First-principles data

compound & space group & case & method & calculated band gap E$_{g}$ [eV] & experimental value \\
\hline
4H-silicon carbide & - & -0.75% biaxial strain in the (0001) plane & HSE06@PBE & 3.13 & unstrained SiC (4H, P63mc): band gap = 3.26 eV (300 K) \\
hafnium tantalum niobium carbide (HfTa$_{2}$NbC$_{4}$) & R3m & - & GGA-PBEsol & 0.00 & - \\
B3 zinc oxide & - & - & HSE06@PBE & 2.40 & band gap = 3.27 eV (zinc blende) \\
indium monosulfide & - & free-standing 2D crystal & HSEsol & 2.86 & - \\
lithium osmium iron nitride (Li$_{2}$OsFeN$_{6}$) & R$\bar{3}$ & at 8 GPa & r²SCAN+rVV10 & 0.00 & - \\
ordered Ta$_{0.5}$Nb$_{0.5}$N & C2/m & at 6 GPa & rSCAN & 0.00 & - \\
NaReO4 & I41/a & - & mBJ & 4.82 & - \\
silica & Pna2$_{1}$ & +3.6% uniaxial strain along [001], other dimensions held & HSE & 7.34 & unstrained SiO2 (quartz, P3121): band gap = 9.0 eV (approximate) \\
hexagonal gallium nitride & - & - & GW (G0W0@PBE) & 2.62 & band gap = 3.4 eV (wurtzite, at Γ) \\
strontium titanate & Amm2 & at 3 GPa & GW (G0W0@PBE) & 3.35 & SrTiO3 (Pm-3m) at ambient pressure: band gap = 3.2 eV (298 K) \\
ordered HgS$_{0.8}$Se$_{0.2}$ & R3m & - & LAK & 0.00 & - \\
2H-gallium arsenide & - & - & DFT-LDA & 0.46 & GaAs (sphalerite, F-43m): band gap = 1.42 eV (298 K) \\
SnGeSi2O8 & Pm & -1.5% biaxial strain in the (100) plane & HSE06@PBE & 4.54 & - \\
ordered MoS$_{0.5}$Se$_{1.5}$ & - & free-standing 2D crystal, +4% uniaxial strain along a shortest lattice vector, other dimensions held & HSE & 1.73 & - \\
PbCdSe2 & P3m1 & - & GW (G0W0@PBE) & 1.46 & - \\
CoNi$_{3}$ intermetallic & I4/mmm & +1% uniaxial strain along [001] & DFT-LDA & 0.00 & - \\
wurtzite magnesium telluride & - & - & HSE & 3.28 & band gap = 3.49 eV (β, wurtzite, direct) \\
ZnHfO3 & R3c & - & revPBE & 3.71 & - \\
tetragonal perovskite lead titanate & - & -1.2% uniaxial strain along [100] & GW (G0W0@PBE) & 3.58 & - \\
NbMoSe$_{3}$S & P3m1 & +3% biaxial strain in the (0001) plane & r²SCAN+rVV10 & 0.00 & - \\
BaB6 & Pm-3m & -3.6% biaxial strain in the (110) plane & PBE+D3(BJ) & 0.00 & - \\
indium aluminum gallium oxide (In$_{2}$AlGaO$_{6}$) & R3 & - & r²SCAN0 & 4.97 & - \\
zirconium tetraiodide & P2/c & +2.4% uniaxial strain along [100], other dimensions held & HSE & 2.61 & - \\
sodium antimonide & P6$_{3}$/mmc & on the lattice of Na3As & HSE & 1.55 & Na3Sb (hexagonal, Na3As type, P63/mmc): band gap = 1.1 eV (n-type) \\
LiMg$_{2}$Ag intermetallic & Fm$\bar{3}$m & +1.5% uniaxial strain along [111] & r²SCAN+D4 & 0.00 & - \\
hafnium aluminum carbide (Hf$_{3}$AlC$_{2}$) & P6$_{3}$/mmc & on the lattice of Ta3AlC2 & optB88-vdW & 0.00 & - \\
10H-ZnS & P63mc & at 3 GPa & PBE+D4 & 2.21 & ZnS (zincblende, F-43m) at ambient pressure: band gap = 3.54 eV (300 K, direct) \\
strontium hafnium lanthanum oxide (Sr$_{2}$HfLaO$_{6}$) & Fm$\bar{3}$m & - & revPBE & 0.00 & - \\
iridium cobalt nickel silicide (IrCoNi$_{2}$Si$_{4}$) & Pm & on the lattice of IrPdNi2Si4 & GGA-PBEsol & 0.00 & - \\
tantalum iridium telluride & - & free-standing 2D crystal, -0.5% biaxial strain in its plane & GGA-PBEsol & 0.00 & - \\
SnSi5C6 & P3m1 & at 3 GPa & HSE06@PBE & 1.54 & - \\
Fe6PtCu & P4/mmm & - & vdW-DF-cx & 0.00 & - \\